Formula, Case, Method, Ni-O distance (bond that the reaction breaks) [Å], Ni-O Mayer bond order (bond that the reaction breaks), Si-N distance (bond that the reaction breaks) [Å], Si-N Mayer bond order (bond that the reaction breaks), Ni-N distance (bond that the reaction forms) [Å], Ni-N Mayer bond order (bond that the reaction forms)
intermediate of the gas-phase ligand exchange Ni(acac)2 + SiH3N(CH3)2 → Ni(N(CH3)2)(acac) + SiH3OC(CH3)(CHC(CH3)(O)), "triplet, with both the old and the new bonds; acac: acetylacetonate", ωB97X-D3(BJ), 2.17, 0.17, 1.86, 0.68, 2.03, 0.46